Task: estimate the r2SCAN-D4//ωB97X-D3(BJ) result for the gas-phase dissociative ionization e⁻ + PH(NEtMe)2 → P(NEtMe)2⁺ + H + 2 e⁻ (remark: not checked against measurements).
Answer: thermochemical onset at 0 K 8.44 eV

Task: estimate the r2SCAN on r2SCAN+rVV10 geometries result for a surface Ti atom (bonded to H and 5 N; 0.1 Å above the adsorbate-free surface's top heavy atom) beside the adsorbed product of the step N2H4 → NHNH2* + H* (N2H4 dissociates at a bond to H) on clean TiN(100) slab (adsorbed at a surface density of 0.86 × 10¹⁴ per cm²) (remark: the program warned about the relaxation's electronic state; the product may have lower forms).
Answer: ground-state q_Bader(Ti) 1.89 e and Bader charge of Ti with the core hole (hole charge included) 1.50 e

Task: estimate the HSE06 result for Li on Zn's site next to a vacancy of O in wurtzite ZnO in P63mc (charge 0, spin 1/2, about Cs symmetry, nucleus: O with 4 Zn at 1.94 to 1.99 Å, 1.94 Å from the atom with the most spin, mean of 2 alike, the lower in isotropic coupling's size of 2 such) (remark: this charge is never the stable one).
Answer: ¹⁷O isotropic hyperfine coupling constant -16.6 MHz, axial component of the ¹⁷O hyperfine tensor, (A∥ − A_iso)/2 -3.36 MHz, ¹⁷O NQCC -0.89 MHz, quadrupole asymmetry parameter 0.20, spin-up minus spin-down electron count in the atom's Voronoi cell 0.022 electrons and s-orbital spin population in the atom's PAW sphere 0.002 electrons

Q: What does RPBE//rev-vdW-DF2 give for the reaction N2O* → N2* + O* on Ir(111) precovered with 3.1 acac per nm² (1.61 nm² cell, acac: acetylacetonate) (remark: an adsorbed state may be short-lived; the layer has a lower arrangement that the search missed; the search may have missed a lower arrangement of the layer; the reactant is unbound in this method, so this means little)?
A: The transition-state energy relative to the adsorbed reactant is 0.05 eV.

Task: estimate the ωB97M-V with measured sublimation enthalpies and rev-vdW-DF2's formation energy of the solid result for the reaction Ru(chd)(CO)3(g) + AlH(CH3)2(g) → RuAl(s) + 1/2 chd(g) + 1/2 C6H6(g) + 3 CO(g) + 2 CH4(g) (chd: 1,3-cyclohexadiene) (remark: this method missed its lab check).
Answer: 298 K reaction enthalpy -1.61 eV

Q: What does r2SCAN-D4/SMD//B3LYP-D4 with no outer waters give for the aqueous conversion of [B(C2H3O2)2(OH)(H2O)] (tetrahedral, singlet, ligand bound by 2 carboxyl O) to [B(C2H3O2)2(OH)] (trigonal planar, singlet, ligand bound by 2 carboxyl O) (balanced by liquid water; ligand, in any protonation state: acetate) (remark: not checked against measurements)?
A: The standard Gibbs energy change at 25 °C is 11.7 kJ/mol.

Task: estimate the r2SCAN on r2SCAN+rVV10 geometries result for an N atom (in ClH3NSi; bonded to 2 H and Si; accepting an H bond from O, donating an H bond to O) of the adsorbed product of the step O-SiHCl2* + NH3 → O-SiHCl(NH2)* + HCl (earlier: SiHCl3 binds at O-H and loses Cl as HCl) on OH-terminated α-cristobalite SiO2(101) bearing 4.9 single Si–OH groups per square nanometer (adsorbed at a surface density of 0.61 × 10¹⁴ per cm²) (remark: the product may have lower forms).
Answer: ground-state q_Bader(N) -1.63 e, Bader charge of N with the core hole (hole charge included) -1.38 e and extra electrons in the adsorbate's Bader volumes with the core hole relative to the ground state (overestimate of charge transfer) 0.13

Q: What does LAK on r2SCAN geometries give for a Ga atom (bonded to 5 O at 1.86 to 2.01 Å) in amorphous ternary oxide containing indium and gallium in a mole ratio of 2 to 1 (defect-free quenched configuration #8) (remark: such values missed their lab check; a learned potential made the glass)?
A: The ⁷¹Ga quadrupole coupling C_Q (eQV_zz/h) is -9.5 MHz.

Task: estimate the r2SCAN+rVV10 result for polar orthorhombic ZrO2 (space group Pca2_1) with 3.12% of the cations replaced by La and 3.12% by V (σ = 0, one Zr30LaVO64 SQS supercell, coherent polarization reversal with polar/spacer layer exchange) (remark: this method missed its lab check; real films switch at far lower fields).
Answer: intrinsic coercive field from the maximum slope of the switching path, forward 6.4 MV/cm and intrinsic switching field from the maximum slope of the energy path, backward 7.4 MV/cm

Task: estimate the r²SCAN result for an O atom (bonded to 2 In and 2 Zn; 3.24 Å from the defect) at an O vacancy holding two H (charge 0; as two H on metals; the missing O was bonded to 2 In and 2 Zn; nearest metals Zn at 1.9 Å, In at 2.4 Å, Zn at 2.6 Å, In at 2.8 Å and Zn at 3.0 Å) in amorphous ternary oxide containing indium and zinc in a mole ratio of 1 to 2 (remark: not checked against measurements; a learned potential made the glass; with the core hole its sign may differ).
Answer: initial-state O 1s core-level shift (CLS) from the mean O binding energy in the defect-free film -0.20 eV and initial-state ΔBE(O 1s) vs. the same atom without the defect 0.10 eV

Q: What does r²SCAN give for thallium-doped 4H-SiC (P6_3mc) containing 3.0×10²¹ cm⁻³ of substitutional Tl_C (6.25% of that sublattice) (dopants: neutral and periodic, site: hexagonal, neighbors: 4 Si, lattice: undoped r2SCAN, site symmetry: 3m, SOC: off) (remark: not checked against measurements; the structure may be peculiar to so small a cell; another form is close in energy, and other methods may prefer it)?
A: The energy of the lowest VBM-derived level in the doped crystal relative to the undoped VBM is -0.309 eV, the spectral weight carried by the lowest component of the split valence band maximum is 71 %, the shift caused by doping in the second lowest of the levels split from the top of the valence band is 3.768 eV and the spectral weight carried by the second-lowest component of the split valence band maximum is 11 %.

Q: What does HSE06 give for a defect pair of vanadium on the Si site and Cl on the C site in 4H-SiC (4H polytype, charge -1, spin 3/2, on the hexagonal site of C and the hexagonal site of Si, about Cs symmetry, nucleus: V with 3 C at 1.99 to 2.00 Å and 1 Cl at 2.34 Å, part of the defect and with the most spin) (remark: not checked against measurements)?
A: The vanadium-51 quadrupolar coupling CQ is 1.26 MHz and the quadrupole asymmetry parameter is 0.74.

Task: estimate the r2SCAN ΔSCF on r2SCAN+rVV10 geometries result for a C atom (bonded to 2 H and 2 C; one of 2 alike) of intact adsorbed Mg(EtCp)2 on hydroxyl-covered (0001) face of alpha-Al2O3 bearing 15.3 bridged OH groups per square nanometre (adsorbed at a surface density of 0.73 × 10¹⁴ per cm²) (remark: its lab check passed, but had no case like this; partly dissociated, with a bond stretched by over 18%).
Answer: C 1s core-level binding energy (CLBE, from the surface's pre-adsorption vacuum level, aligned to one measured peak) 288.15 eV

Q: What does r²SCAN give for interstitial Co in ZrO2 in Pca21?
A: The closest cobalt–oxygen distance, charge state -3 is 1.98 Å.

Q: What does r²SCAN give for an O atom (bonded to 1 In and 2 Ga; to 1 In and 3 Ga without the defect; 3.30 Å from the defect) at interstitial H (charge -1; as a hydroxyl; nearest metals In at 2.7 Å, In at 2.9 Å, Ga at 3.1 Å, Ga at 3.2 Å and In at 3.2 Å) in amorphous mixed oxide of indium, gallium and zinc in the atomic proportions 1:2:1 (remark: such values missed their lab check; a learned potential made the glass; metals trap two of the electrons, and in HSE06 such forms are almost never as stable as charge +1; includes a lasting rearrangement of the glass)?
A: The nuclear quadrupole coupling constant C_Q of ¹⁷O is 4.87 MHz and the η (EFG) is 0.64.

Q: What does harmonic transition-state theory on rev-vdW-DF2 give for MoCl4* dissociation to MoCl3* + Cl* over Si-precovered, Si-terminated tetragonal MoSi2(112) (16.9 adatoms/nm²) (simulation cell of 1.24 nm² in the surface plane) (remark: this method missed its lab check on clean surfaces' barriers; the surface itself rearranges; the layer rearranges into a lower form than its reference; the layer has a lower arrangement that the search missed; counts from the reactant's rearranged layer; the barrier may be too low, as DFT didn't follow the whole path; may be too fast, as any rise to the separated fragments isn't counted)?
A: The lg(k_fwd/s⁻¹) at 200 °C is 10.3, the lg(k_fwd/s⁻¹) at 300 °C is 10.8 and the lg(k_fwd/s⁻¹) at 400 °C is 11.1.

Task: estimate the rev-vdW-DF2 result for the reaction Rh(acac)(CO)2* → Rh(CH3C(O)CHC(CH2)O)(CO)2* + H* on Rh(211) precovered with 1.7 acac per nm² (1.78 nm² cell, acac: acetylacetonate) (remark: this method missed its lab check on clean surfaces' barriers; any barrier to entering the layer is left out).
Answer: TS energy vs. gas-phase reactant -2.07 eV

Task: estimate the HSE06 on r2SCAN geometries result for an O atom (bonded to 1 In and 3 Zn; 3.38 Å from the defect) at an O vacancy with one H 4.2 Å away (charge -1; as H on metal; the missing O was bonded to 1 In and 2 Ga; the metals nearest to the vacant site are Zn at 1.7 Å, In at 1.8 Å, In at 2.3 Å, In at 2.4 Å and Ga at 3.5 Å) in amorphous In-Ga-Zn oxide (In:Ga:Zn = 4:1:1) (remark: such values missed their lab check; a learned potential made the glass; metals trap two of the electrons, and in HSE06 such forms are almost never as stable as charge +1).
Answer: nuclear quadrupole coupling constant C_Q of ¹⁷O 1.26 MHz

Q: What does DD-PBE0 on r2SCAN geometries give for ruthenium interstitial in amorphous As2Se3 (charge state q = 0, arithmetic mean over cells) (remark: not checked against measurements; a learned potential made the glass; the guest binds to a flaw of the glass in some cells; a lower path may be missing)?
A: The barrier to diffuse 10 Å from its lowest-energy site is 2.59 eV.

Q: What does HSE06-D3(BJ)//r2SCAN+rVV10 give for the reaction BH3(g) + Cl* → BH2* + HCl(g) (exchange with a surface group; the two bonds swap partners) at a surface Ge atom next to Ge on chlorine-covered silicon (001) 2×1 surface (2.36 nm² slab cell) (remark: not checked against measurements)?
A: The reaction energy ΔE, separated reactants → separated products is 0.39 eV.

Q: What does r²SCAN give for an H-decorated O vacancy near the Al2O3 interface on the As-terminated In0.5Ga0.5As(001) surface (located 2.8 Å into the amorphous Al2O3 film from interface 1, the upper As-terminated (001) In0.5Ga0.5As surface) (remark: one site in one model; a metastable level in HSE06; the glass itself may hold the carrier; includes a wider rearrangement of the stack; the same calculation in HSE06 missed its lab check)?
A: The thermodynamic charge transition level ε(0/-1) referenced to the In0.5Ga0.5As valence band maximum is 0.00 eV.

Q: What does LAK on r2SCAN geometries give for an O atom (bonded to 1 In and 3 Zn at 1.92 to 2.13 Å) in amorphous mixed oxide of indium, gallium and zinc in the atomic proportions 2:1:3 (defect-free quenched configuration #3) (remark: such values missed their lab check; a learned potential made the glass)?
A: The nuclear quadrupole coupling constant C_Q of ¹⁷O is -1.50 MHz.

Task: estimate the HSE06 result for a defect pair of Ti on the Hf site and Si on the Hf site in ferroelectric orthorhombic HfO2 (ground-state structure at each charge state q) (remark: not checked against measurements).
Answer: algebraically smallest eigenvalue of Pij, the elastic dipole tensor, in the 0 charge state (positive if the crystal expands) -18.9 eV, intermediate eigenvalue of the elastic dipole tensor in charge state 0 (positive for lattice expansion) -12.7 eV and largest eigenvalue of the defect force-dipole tensor at charge 0 (positive when the defect expands the lattice) 8.6 eV

Q: What does r²SCAN give for an In atom (with a share of the trapped electrons; neighbours O at 2.11, 2.13, 2.15, 2.56 and 2.64 Å; nearest metal Ga at 2.71 Å; 1.66 Å from the defect) at an O vacancy (charge 0; the missing O was bonded to 1 In and 2 Ga; nearest metals Ga at 1.6 Å, In at 1.7 Å, Ga at 1.9 Å, Ga at 3.0 Å and Ga at 3.4 Å) in amorphous In-Ga oxide (In:Ga = 1:2) (remark: a learned potential made the glass)?
A: The change in s-orbital occupation in the atomic sphere relative to the same atom in the defect-free structure is 0.10.

Q: What does r2SCAN+rVV10//rev-vdW-DF2 give for the surface step MoCl5* + SiH3* → MoCl4* + SiH3Cl* on the silicon-terminated (110) face of Mo5Si3 (remark: the same calculation in rev-vdW-DF2 missed its lab check; a much lower path may exist; only an estimate, as no saddle converged; further bonds break past the saddle)?
A: The Ea relative to separately adsorbed reactants is 2.62 eV.

Task: estimate the transition-state theory on RPBE//r2SCAN+rVV10 result for the reaction CH3* + H* → CH4(g) (recombinative desorption) at two top atoms that face each other across a trough (In-CH3 and P-H) on otherwise adsorbate-free InP(110) surface (1.47 nm² slab cell) (remark: r2SCAN+rVV10 missed its lab check on barriers).
Answer: log10 k (k in s⁻¹) at 400 °C 4.0, log10 k (k in s⁻¹) at 550 °C 5.5 and log10 k (k in s⁻¹) at 700 °C 6.5

Task: estimate the PBEsol ΔSCF on r2SCAN+rVV10 geometries result for a C atom (bonded to 3 H and Al, and to Si of the surface) of intact adsorbed AlMe2(OiPr) on clean β-Si3N4(0001) surface (adsorbed at a surface density of 0.67 × 10¹⁴ per cm²) (remark: not checked against measurements; the surface is metastable, as it has a lower form; at best metastable, as a reacted form is lower).
Answer: C 1s core-electron binding energy shift (ΔCEBE) relative to C attached to 3 H and Al in an isolated (CH3)2AlOCH(CH3)2 molecule 1.52 eV

Task: estimate the r2SCAN ΔSCF on r2SCAN+rVV10 geometries result for a Cl atom (in Cl2MoO2; bonded to Mo; one of 2 alike) of reacted MoO2Cl2 (inserted into a surface Ge-Ge bond) on Ge(100)-(2×1), with one H on each dimer atom (coverage 0.78 per nm²) (remark: not checked against measurements; other products may be lower).
Answer: Cl 2p3/2 BE shift, initial-state part (reference: Cl bonded to Mo in gas-phase MoO2Cl2) -1.64 eV

Q: What does PBEsol give for the band of the bend of SiH bonded to Ge and two Si (2 modes per cell) at the reacting site after the step SiH2* → SiH* + H* (bridging neighbouring atoms of two dimers in one row (Ge and Ge)) on otherwise clean Si(001)-2×1 (2.4 nm² cell) (remark: the product may have lower forms)?
A: The intensity-weighted mean harmonic frequency is 585 cm⁻¹.

Task: estimate the LAK with a full core hole on r2SCAN geometries result for an O atom (neighbours Ga at 1.84 Å (which has 5 O), Ga at 2.09 Å (6 O), In at 2.20 Å (5 O), Ga at 2.25 Å (4 O); 2.43 Å from the defect) at an O vacancy (charge 0; the missing O was bonded to 3 Ga; nearest metals Ga at 1.5 Å, Ga at 1.7 Å, Ga at 2.3 Å, Ga at 3.1 Å and Zn at 3.1 Å) in amorphous mixed oxide of indium, gallium and zinc in the atomic proportions 1:4:1 (remark: such values missed their lab check; a learned potential made the glass).
Answer: O K-edge absorption onset shift relative to the same atom without the defect -0.17 eV and change in oxygen K-edge X-ray absorption centroid energy from that of the same atom without the defect -0.10 eV

Q: What does ωB97M-V/SMD//B3LYP-D4 with no outer waters give for the solution-phase equilibrium C2H6O7P2²⁻ + [Zn(H2O)6]²⁺ ⇌ [Zn(C2H6O7P2)(H2O)4]⁰ + 2 H2O (solvent: water) (ligand, in any protonation state: 1-hydroxyethane-1,1-diphosphonate) (remark: this method missed its lab check; the method's mean absolute error on like measurements is 9.3 log units)?
A: The lg K for complex formation at 25 °C is 14.2 and the standard free energy of reaction (ΔG°_r, 25 °C) is -81.2 kJ/mol.

Q: What does r2SCAN+rVV10 on r2SCAN geometries give for Au dissolved interstitially in a-SiCN:H with 39% H (charge q = +1, EF − E_VBM = Eg/2, mean of the per-cell minimum-energy sites) (remark: not checked against measurements; the glass is a bond-switching model)?
A: The insertion energy relative to bulk Au is 2.19 eV and the solution energy relative to an isolated Au atom is -1.63 eV.